Calculated properties

formula & measured & theory & remark & result \\
\hline
cubic TiC(100) contact to hexagonal BeO(10-10) & - & r²SCAN+rVV10 with HSE06 band edges & this method failed a lab check: a barrier's change between two metals on one substrate & electron injection barrier 5.59 eV; hole injection barrier 4.01 eV \\
α-Ga(001) contact to β-ZrMo$_2$O$_8$(20-1) & - & r²SCAN+rVV10 with HSE06 band edges & this method failed a lab check: a barrier's change between two metals on one substrate & electron injection barrier 0.422 eV; hole injection barrier 3.91 eV \\
cubic LuPd(100) contact to cubic NaF(100) & - & r²SCAN+rVV10 with HSE06 band edges & this method failed a lab check: a barrier's change between two metals on one substrate & electron injection barrier 3.67 eV; hole injection barrier 5.17 eV \\
cubic LaSb(100) contact to tetragonal SnO$_2$(100), lattice match 3 & - & r²SCAN+rVV10 with HSE06 band edges & this method failed a lab check: a barrier's change between two metals on one substrate & electron injection barrier -0.221 eV; hole injection barrier 3.07 eV \\
Fm-3m Pt(100) on Ia-3 In2O3(100) & - & r²SCAN+rVV10 with HSE06 band edges & this method failed a lab check: a barrier's change between two metals on one substrate & electron injection barrier 0.103 eV; hole injection barrier 2.50 eV \\
cubic TiW(111) [bcc (111)] contact to rhombohedral CdCl$_2$(0001) & - & r²SCAN+rVV10 with HSE06 band edges & this method failed a lab check: a barrier's change between two metals on one substrate & electron injection barrier -0.0625 eV; hole injection barrier 4.92 eV \\
hexagonal Hf$_2$S(0001) contact to B1 MgO(100) & - & r²SCAN+rVV10 with HSE06 band edges & this method failed a lab check: a barrier's change between two metals on one substrate & electron injection barrier 2.05 eV; hole injection barrier 4.65 eV \\
GaN/a-Al$_{0.6}$P$_{0.4}$O$_{1.9}$ interface & - & r²SCAN with hybrid band edges & a learned potential made the glass; this method failed a lab check: barrier for electrons & electron barrier height 3.83 eV \\
monoclinic MoO$_2$(10-1) contact to trigonal GeO$_2$(10-10), lattice match 2 & - & r²SCAN+rVV10 with HSE06 band edges & this method failed a lab check: a barrier's change between two metals on one substrate & electron injection barrier 2.22 eV; hole injection barrier 3.21 eV \\
ErAs/GaAs(100) & ErAs on GaAs: Schottky barrier for electrons 0.88 eV ((100) face, n-type, as-deposited at 350-400 C, current-voltage) & r²SCAN with HSE06 band edges & this method failed a lab check: a barrier's change between two contacts on one III–V crystal; this method failed a lab check: a barrier's change between two nitrides or other such compounds on Si or Ge; 4f levels left out & electron injection barrier 1.05 eV; hole injection barrier 0.176 eV \\
Cu3Au-type NbIr$_3$(111) contact to hexagonal AlN(11-20) & - & r²SCAN+rVV10 with HSE06 band edges & this method failed a lab check: a barrier's change between two metals on one substrate & electron injection barrier 3.08 eV; hole injection barrier 2.56 eV \\
anti-ThCr2Si2-type La$_2$BiO$_2$(101) contact to cubic GaP(110), lattice match 2 & - & r²SCAN+rVV10 with HSE06 band edges & this method failed a lab check: a barrier's change between two metals on one substrate & electron injection barrier 0.735 eV; hole injection barrier 1.48 eV \\